Simulation summary

According to LDA, orthorhombic Bi1 Ca1 I1 O2 (Cmcm, No. 63) (remark: doubtful: it includes the strain energy of another functional's geometry) has a formation energy of -2.2 eV atom⁻¹.

At the r²SCAN level, orthorhombic Br2 Cl1 F4 I1 Rb4 (Amm2, No. 38) (using the Cs$_4$Br$_2$IClF$_4$ cell parameters) shows a calculated energy band gap of 2.6 eV.

According to PBEsol, hexagonal Pt2 Sc1 Zn3 (P6/mmm, No. 191) (+1% isotropic strain within the (0001) plane) has a lowest Γ-point phonon frequency excluding acoustic modes (imaginary reported as negative) of 38.48 cm⁻¹.

According to HSE03, tetragonal Co8 Ni1 Rh1 (P4/m, No. 83) has a density of electronic states g(E) within roughly 0.4 eV on either side of the Fermi level of 0.451 states/eV per atom, a near-E$_F$ spin polarization of -53.55 %, a largest local spin magnetic moment μ$_{spin}$ of 2.112 μB and an enthalpy of mixing ΔH$_{mix}$ from the I4/m end members RhCo$_4$ and NiCo$_4$ of 7.392 meV per atom.

According to PBEsol+D3, cubic Ca6 S8 Sn1 (Fm-3m, No. 225) has a calculated direct band gap of 1.127 eV.

At the r²SCAN level, orthorhombic Mg3 S1 Te2 (Imm2, No. 44) shows an electron effective mass m* of 0.23 m0.

According to MACE-MPA-0 (machine-learned potential), CaIr2O6 (P-31m) has a compression modulus of 90 GPa.

At the PBEsol level, orthorhombic Ag1 Au6 Pd1 (Cmmm, No. 65) (using the Au$_6$LiAg cell parameters) shows a density of electronic states g(E) within roughly 0.2 eV on either side of the Fermi level of 0.317 states/eV per atom.

Experimentally, unstrained Sr2ScSbO6 (tetragonal) has a static permittivity of 12.5 (at 1 MHz). According to r²SCAN, Sr2ScSbO6 (I4/m) (+1.6% biaxial strain in the (110) plane) has a static dielectric constant ε$_0$ of 23.

At the r²SCAN level, YPd4Ag (F-43m) shows a volume per atom of 17 Å³ per atom.

At the GAM level, monoclinic ordered CdSnAs$_{0.5}$Sb$_{1.5}$ (C2, No. 5) (uniaxial strain ε = +1.5% along [100]) shows a total energy per atom referenced to zero strain of 0.920 meV per atom and a uniaxial stress σ (positive in tension) of 0.605 GPa.

At the LDA level, rhombohedral Cu1 Sc1 Te2 (R3m, No. 160) shows a calculated energy band gap of 0.3 eV.

At the rVV10 level, triclinic Ga1 H1 Te1 (P-1, No. 2) shows a formation energy of -0.2 eV atom⁻¹.

According to HSE06, trigonal Ca1 F6 V1 Zn1 (P312, No. 149) (using the SrVZnF$_6$ cell parameters) has an average nearest-neighbour interatomic distance of 2.117 Å and a mean Ca-site bond distance (CN = 6) of 2.386 Å.

According to PBEsol, rhombohedral B2 Bi1 K1 O6 (R-3, No. 148) has an elastic constant C$_{33}$ of 52.39 GPa, an elastic constant C$_{44}$ of 18.64 GPa, a Poisson's ratio ν$_H$ in the Hill approximation of 0.265, a speed of sound (longitudinal, polycrystalline) of 4.469 km/s, a polycrystalline transverse sound velocity of 2.526 km/s and an elastic Debye temperature θ$_D$ of 351.1 K.

According to PET-MAD-S 1.6 (machine-learned potential), tetragonal Cu3 Ge1 Y1 (P4mm, No. 99) has a G$_H$ of 48.61 GPa, a VRH-averaged elastic modulus E of 126.3 GPa, an elastic constant C$_{11}$ of 162.4 GPa, an elastic constant C$_{12}$ of 54.40 GPa, an elastic constant C$_{13}$ of 91.47 GPa and an elastic constant C$_{33}$ of 149.6 GPa.

At the GFN1-xTB (tight binding) level, rhombohedral ordered PbS$_{0.25}$Se$_{0.5}$Te$_{0.25}$ (R3m, No. 160) (+3% biaxial strain in (11-20), no Poisson relaxation) shows a lowest Γ-point phonon frequency excluding acoustic modes (imaginary reported as negative) of 27.36 cm⁻¹.

According to r2SCAN+rVV10, monoclinic Ag2 Cd1 S1 Sn1 Te3 (Cm, No. 8) (uniaxially strained by -3% along [010], zero transverse strain) has a calculated energy band gap of 0.4 eV.

According to MACE-MPA-0 (machine-learned potential), TlSe-type In$_{0.5}$Ga$_{0.5}$Te (external pressure of 1 GPa) (remark: without LO-TO splitting) has a top zone-centre optical mode of 213 cm⁻¹.

According to HISS, tetragonal Co1 Cu8 (I4/mmm, No. 139) has a volume per atom of 12 Å³ per atom.

At the LDA level, tetragonal Cs1 F1 H2 K1 Na1 (I4mm, No. 107) shows a volume per atom of 20 Å³ per atom.

According to mTASK, triclinic ordered AlSI$_{0.25}$Cl$_{0.25}$Br$_{0.5}$ (P1, No. 1) (remark: doubtful) has a m$_h$* (harmonic average over directions) of 1.606 m0.

According to PET-OMat-S (machine-learned potential), tetragonal Co4 Ni1 Pd1 Y6 (I4/mmm, No. 139) (uniaxial strain ε = +2.4% along [100]) has a volume per atom of 20 Å³ per atom.

According to HISS, NaLaRuH6 (F-43m) (+4.5% shear strain between [001] and [110]) has a calculated energy band gap of 4.3 eV.